Calculated properties

At the PBEsol level, BaSrIrO4 (space group I4mm, #107) shows a unit cell dimension a of 3.946 angstrom, a c-axis length of 12.89 angstrom, a mass per unit volume of 7.962 g/cm3, an average nearest-neighbor distance of 2.153 angstrom and an average distance d_avg from Ir to the 6 nearest atoms of 2.006 angstrom.